Simulation summary

Within MVS, tetragonal ScB4Sb5 [I-4, No. 82] is found to have a calculated Eg^dir of 1.345 eV.
Within optB86b-vdW, monoclinic C10H2Cl2O2S2 [P2_1/c, No. 14] (under 8 GPa) is found to have a calculated Eg^dir of 0.175 eV.
hexagonal ordered In0.25Al0.75S [P6_3mc, No. 186] ((0001) in-plane biaxial strain of +3%) was studied in r2SCAN+D3(BJ), where its calculated Eg^dir equals 2.082 eV.
Within r2SCANh, ZrPt2Se5Te [Cm] is found to have a calculated Eg^dir of 1.092 eV.
Within HSE06+D3, AsOF [Cc] (at 4 GPa) is found to have a calculated Eg^dir of 5.415 eV.
Within r2SCANh, monoclinic Cd5MgTe5S [Cm, No. 8] is found to have a calculated Eg^dir of 0.791 eV.
Within GW (G0W0 from r2SCAN), cubic BeCd3S4 [P-43m, No. 215] is found to have a calculated Eg^dir of 2.951 eV.
trigonal BeCdSeTe [P3m1, No. 156] was studied in evGW@r2SCAN, where its calculated Eg^dir equals 2.753 eV.
C4H9NO2Se [P-1] was studied in HSE06+D3, where its calculated Eg^dir equals 5.287 eV.
Within mBEEF, monoclinic CdAl4SbAs3Se [Pm, No. 6] is found to have a calculated Eg^dir of 1.438 eV.
Within GW (G0W0 from PBEsol), orthorhombic NaHCl2 [Pnnm, No. 58] is found to have a calculated Eg^dir of 8.289 eV.
Within evGW0@r2SCAN, a sheet of InSiTe3 (+3% biaxial strain in its plane) is found to have a calculated Eg^dir of 2.100 eV.
Within SOGGA11-X, cubic carbon disulfide [Pa-3, No. 205] ((001) in-plane biaxial strain of +0.8%) is found to have a calculated Eg^dir of 6.189 eV.
Within r2SCAN, monoclinic Ca2Ti2SnO8 [C2/m, No. 12] (uniaxial [001] strain of +1.5%) is found to have a calculated Eg^dir of 3.541 eV.
Within PBEsol, tetragonal RbMg4PAs2 [P4/mmm, No. 123] (with the lattice vectors of CsMg4PAs2) is found to have a calculated Eg^dir of 1.365 eV.
Within PBEsol+D3(BJ), trigonal Ca2PbI6 [P-31m, No. 162] is found to have a calculated Eg^dir of 3.128 eV.
Within LDA, orthorhombic PbCu2SiTe4 [I222, No. 23] (with the lattice vectors of BaCu2SiTe4) is found to have a calculated Eg^dir of 0.462 eV.
Within HSE06, tetragonal Ca5Bi2O2 [P4/mmm, No. 123] is found to have a calculated Eg^dir of 1.380 eV.
trigonal ordered Cs0.5K2.5As [P3m1, No. 156] was studied in revPBE0, where its calculated Eg^dir equals 1.414 eV.
Within MS2, InGaB2As4 [P1] (+1.5% biaxial strain in the (001) plane) is found to have a calculated Eg^dir of 0.398 eV.
rhombohedral AgCl3 [R-3m, No. 166] was studied in MS0, where its calculated Eg^dir equals 1.120 eV.
tetragonal Zn4O3S [I-42m, No. 121] was studied in HSE06, where its calculated Eg^dir equals 2.307 eV and its directional harmonic mean hole mass ⟨1/mh*⟩⁻¹ equals 0.567 m₀.
monoclinic NaLa2TaO6 [P2_1/c, No. 14] (+2.4% equibiaxial strain in (100), other strain components zero) was studied in HSE06, where its calculated Eg^dir equals 5.772 eV.
perovskite rubidium calcium hydride ((001) in-plane biaxial strain of +0.8%) was studied in evGW@r2SCAN, where its calculated Eg^dir equals 7.397 eV.
La3Ga5SnO14 [P321] (-2% biaxial strain in the (0001) plane) was studied in HSE06, where its calculated Eg^dir equals 5.367 eV, its strain energy Es equals 8.352 meV/atom and its average in-plane stress (σxx + σyy)/2 (tensile > 0) equals -4.580 GPa. When unstrained La3Ga5SnO14 (langasite family, P321) is measured, the band gap is 4.6 eV.
Within HSE06, monoclinic Ag2HgSiSe2Te2 [Pm, No. 6] (-3.6% strain along [001], no Poisson relaxation) is found to have a calculated Eg^dir of 0.658 eV.
trigonal Yb2O2Te [P-3m1, No. 164] (under 3 GPa) was studied in N12-SX (remark: 4f levels left out), where its calculated Eg^dir equals 1.259 eV and its directional harmonic mean hole mass ⟨1/mh*⟩⁻¹ equals 0.312 m₀.
Within mBJ, monoclinic indium disilicate [P2_1/m, No. 11] (with the lattice vectors of Y2Si2O7) is found to have a calculated Eg^dir of 4.242 eV.
hexagonal SiHBr3 [P6_3, No. 173] was studied in HSE06+D3, where its calculated Eg^dir equals 6.228 eV.
orthorhombic bismuth tungstate [Aea2, No. 41] was studied in HSE06, where its calculated Eg^dir equals 3.545 eV.
HgZn3Se3Te [R3m] was studied in HSE06, where its calculated Eg^dir equals 1.109 eV.
Within r2SCAN, orthorhombic Ga2InP2As [Pmm2, No. 25] is found to have a calculated Eg^dir of 1.141 eV.